Simulation summary

Formula; Symmetry; Functional; Calculated least direct gap [eV]; Quasiparticle weight at valence top; Quasiparticle weight at conduction bottom; Calculated band gap with spin-orbit coupling [eV]; Calculated least direct gap with spin-orbit coupling [eV]; observed
tin disulfide; R3̄m, No. 166; GW (G₀W₀@r2SCAN); 2.73; 0.75; 0.79; 2.48; 2.73; "SnS2 (CdI2 type (C6), P-3m1): smallest direct gap 2.88 eV (direct transition, optical absorption); SnS2 (hexagonal, P-3m1): band gap 2.3 eV"